DFT results

interstitial F at the (101) twin boundary in MnP-type NiSi (0.99 solute atoms per nm²) was studied in PBEsol (remark: not checked against measurements; a lower structure may exist), where its E_seg at the most stable site vs. the same site type in bulk NiSi (negative if bound) equals -1.98 eV.